Calculated properties

formula	system	functional	remark	log10 reaction rate (s⁻¹ per free site, from gas, 1 Torr, 25 °C)	log10 reaction rate (s⁻¹ per free site, from gas, 1 Torr, 250 °C)	log10 reaction rate (s⁻¹ per free site, from gas, 1 Torr, 600 °C)	log10 of the elementary-step rate constant in s⁻¹ from the adsorbed state at T = 25 °C	log10 of the elementary-step rate constant in s⁻¹ from the adsorbed state at T = 250 °C	log10 of the elementary-step rate constant in s⁻¹ from the adsorbed state at T = 600 °C
α-cristobalite SiO2(101) at a single-silanol coverage of 4.9 groups/nm²	etch step (*NH)SiF(CH3)2 + H2O(g) → *NH2 + SiF(CH3)2(OH)(g) (H2O breaking the last Si-N back bond), cell area 1.63 nm²	transition-state theory on HSE06-D3(BJ)//r2SCAN+rVV10 with a CCSD(T) cluster correction	r2SCAN+rVV10 missed its lab check on barriers	-11.6	-5.6	-2.4	-8.4	0.7	5.5